DFT results

compound & system & functional & remark & result \\
\hline
amorphous InGaO_x (In/Ga = 1/5) & Ga atom (bonded to 5 O at 1.87 to 2.18 Å), defect-free, quenched sample 4 & HSE06 on r2SCAN geometries & such values missed their lab check; a learned potential made the glass & ⁷¹Ga QCC (C_Q) -19.0 MHz \\
glassy Ga$_{2}$O$_{3}$ & Ga atom (neighbours O at 1.84, 1.86, 1.90 and 1.93 Å; nearest metal Ga at 2.84 Å; 2.55 Å from the defect) at an O vacancy (charge +2; the missing O was bonded to 3 Ga; nearest metals Ga at 2.3 Å, Ga at 2.3 Å, Ga at 2.5 Å, Ga at 3.1 Å and Ga at 3.1 Å) & r²SCAN & such values missed their lab check; a learned potential made the glass & ⁷¹Ga QCC (C_Q) 28.6 MHz; EFG tensor asymmetry 0.49 \\
amorphous Ga-Zn oxide (Ga:Zn = 5:1) & Ga atom (with a share of the trapped electrons; neighbours O at 1.84, 1.91 and 1.97 Å; nearest metal Ga at 2.48 Å; 2.69 Å from the defect) at interstitial H (charge -1; as a hydroxyl; nearest metals Ga at 2.4 Å, Ga at 2.5 Å, Ga at 2.5 Å, Ga at 2.7 Å and Ga at 2.9 Å) & LAK on r2SCAN geometries & such values missed their lab check; a learned potential made the glass; metals trap two of the electrons; includes a lasting rearrangement of the glass & ⁷¹Ga QCC (C_Q) -22.9 MHz; EFG tensor asymmetry 0.29 \\